DFT (r2SCAN) run on LuScFe3Co in R3m finished: largest atomic moment = 2.62 μB, magnetisation = 0.89 T, size of the spin polarisation at Fermi level = 6 %, lead of parallel spins over the best other order = 183 meV per magnetic atom
DFT (r2SCAN) run on Be1 F2 Li6 Mo1 O6 in Fm-3m, no. 225 finished: volume = 8 Å³/atom
DFT (r2SCAN) run on Al1 La1 Pt1 in P4/nmm, no. 129 finished: formation energy = -1.1 eV/atom
DFT (r2SCAN) run on F4 O1 Rb2 V1 in P4mm, no. 99 (remark: the magnetic order is undecided) finished: largest atomic moment = 0.73 μB, magnetisation = 0.08 T, lead of parallel spins over the best other order = 0.0 meV per magnetic atom